We ran a learned potential, on a structure that it relaxed and DFT didn't on orthorhombic MgN3Zr2 in Pnma (partner: Au(111), face: (0 1 0)) and found that its ML force field W_adh for the interface with Au(111) (MLFF-optimised structure, not re-optimised by DFT) is 1.61 J/m2, its wetting ratio with Au(111) from a machine-learned potential (structure relaxed with that potential, not with DFT) is 0.58 and its interface energy with Au(111) from a machine-learned potential (structure relaxed with that potential, not DFT) is 1.47 J/m2.